Within harmonic transition-state theory on optB88-vdW//rev-vdW-DF2, the HfSi(210) surface reaction SiHI3* → SiI3* + H* (Si-terminated slab, cell edges b < c < a) (remark: the same calculation in rev-vdW-DF2 missed its lab check on barriers; an adsorbate has partly split; it probably has a faster way to split; only an estimate, as no saddle converged; further bonds break past the saddle) is found to have a log10 of the forward rate constant in s⁻¹ at 200 °C of 3.2, a log10 of the forward rate constant in s⁻¹ at 300 °C of 4.9, a log10 of the forward rate constant in s⁻¹ at 400 °C of 6.1 and a log10(k_rev/s⁻¹) at 300 °C, per site at unit coverages of 0.3.
An O atom (bonded to 1 In and 3 Zn at 1.93 to 2.12 Å) in a-InGaZnO (In:Ga:Zn = 1:1:4) (quenched, defect-free, sample ID 5) was studied in r2SCAN with semicore states (remark: such values missed their lab check; a learned potential made the glass), where its ¹⁷O C_Q equals 3.43 MHz.
Within LDA, monoclinic (P21/c) Hf0.5Zr0.5O2 with N on 1.56% of the anion sites and F on 1.56% of the anion sites (stress-free, one quasi-random Hf16Zr16O62NF cell) (remark: not checked against measurements) is found to have a largest of the three pseudocubic cell lengths of 5.238 Å.
Within r2SCAN, an O atom (bonded to 4 Zn; 3.21 Å from the defect) at an O vacancy (charge 0; the missing O was bonded to 1 In and 3 Zn; nearest metals Zn at 1.7 Å, In at 1.8 Å, Zn at 2.1 Å, Zn at 2.2 Å and Zn at 3.2 Å) in amorphous InZnO_x (In/Zn = 1/5) (remark: such values missed their lab check; a learned potential made the glass; includes a lasting rearrangement of the glass) is found to have a ¹⁷O C_Q of 1.47 MHz and a quadrupolar asymmetry parameter ηQ of 0.31.
The complex formed by N incorporated on the O sublattice and Ti incorporated on the In sublattice in bixbyite In2O3 (space group Ia-3) (charge 0, on the In site with 6 O at 2.13 to 2.23 Å, atom: Ti with 1 N at 1.86 Å and 5 O at 2.00 to 2.32 Å, part of the defect) was studied in HSE06 ΔSCF on r2SCAN geometries (remark: such values missed their lab check, which had only other elements), where its Ti 2p core-level binding energy shift relative to substitutional Ti on the In site in charge state +1 equals -1.29 eV.
The complex formed by a Pt substitutional and a Sb substitutional in diamond cubic Si (charge 0, spin 1/2, about Cs symmetry, nucleus: Si with 1 Pt at 2.30 Å and 3 Si at 2.32 to 2.41 Å, 2.3 Å from the atom with the most spin, mean of 2 alike) was studied in r2SCAN on HSE06 geometries, where its atomic spin population (Voronoi partitioning) equals 0.054 electrons.
Within PBEsol, the band of the Si-O stretch of OH bonded to Si (the higher in wavenumber of 2 such; one mode per cell) at the reacting site before the step Hf-O-H* + SiMe3(NMe2) → Hf-O-SiMe3* + HNMe2 (earlier: HfCl4 binds at O-H and loses Cl as HCl, then H2O replaces the grafted group's Cl with OH, releasing HCl (three times)) on α-cristobalite SiO2(101) with a single-silanol density of 4.9 nm⁻² (simulation cell of 1.6 nm²) (remark: not checked against measurements) is found to have an infrared band strength per cell for out-of-plane polarisation of 53 km/mol.
Within HSE06 on r2SCAN geometries, an O atom (of a hydroxyl; neighbours Ga at 1.89 Å (which has 4 O), In at 2.22 Å (6 O); H at 0.970 Å; 0.97 Å from the defect) at an O vacancy holding two H (charge +2; as one H on metal and a hydroxyl; the missing O was bonded to 1 In, 1 Ga and 1 Zn; nearest metals Zn at 1.9 Å, Ga at 1.9 Å, In at 2.3 Å, Ga at 3.3 Å and In at 3.7 Å) in amorphous In-Ga-Zn oxide (In:Ga:Zn = 3:2:1) (remark: such values missed their lab check; a learned potential made the glass; the sign means little, as η is near 1) is found to have a ¹⁷O C_Q of 6.84 MHz and a quadrupolar asymmetry parameter ηQ of 0.79.